When MgHgZn2S4 in P3m1, no. 156 (P3m1 ordering, 30% unlike pairs) is calculated with r²SCAN, the enthalpy of formation is -0.92 eV/atom.

We ran r²SCAN on TiVSi4 in Amm2, no. 38 (remark: doubtful: it includes the strain energy of another functional's geometry) and found that its enthalpy of formation is -0.39 eV/atom.

When MgCd2ZnS4 in Pm, no. 6 is calculated with LDA (remark: doubtful: it includes the strain energy of another functional's geometry), the enthalpy of formation is -0.92 eV/atom.

We ran PBE on In3Ga2P3As2 in Imm2, no. 44 and found that its enthalpy of formation is -0.27 eV/atom.

When HfZrO4 in P-4m2 is calculated with r²SCAN (remark: doubtful: it includes the strain energy of another functional's geometry), the enthalpy of formation is -3.83 eV/atom.

We ran LDA on VWCN in Pmm2 (remark: doubtful: it includes the strain energy of another functional's geometry) and found that its enthalpy of formation is -0.83 eV/atom.

We ran SevenNet-l3i5 (machine-learned potential) on ordered Pt2Ge1.5Si1.5 in P-6m2, no. 187 and found that its enthalpy of formation is -0.45 eV/atom.

When Cd3SeTe2 in Imm2 is calculated with PBEsol, the enthalpy of formation is -0.43 eV/atom.

We ran PBEsol on anti-NiAs-type niobium nitride and found that its enthalpy of formation is -1.23 eV/atom. As measured, NbN (phase not stated) has a formation enthalpy of -246.86 kJ/mol (298 K).

When HfZrGe2O8 in P422, no. 89 is calculated with PBEsol, the enthalpy of formation is -2.68 eV/atom.

We ran PBEsol on Ni6BSi2 in P-62m, no. 189 (remark: doubtful: it includes the strain energy of another functional's geometry) and found that its enthalpy of formation is -0.52 eV/atom.

We ran PBE+U on FeSeO3F in P2_1/c, no. 14 and found that its enthalpy of formation is -1.71 eV/atom.